tetragonal Ti2Pd2Au2InAl (P-4m2), neutral In antisite on the Al site (In(Al)), 32-atom cell; r2SCAN meta-GGA; density of states within about 0.4 eV of the Fermi level: 0.545 states/eV per atom
tetragonal Ti3TaIn2 (P4/mmm), vanadium replacing Ta, 1 in 4; DFT (PBEsol); density of states within about 0.4 eV of the Fermi level: 0.898 states/eV per atom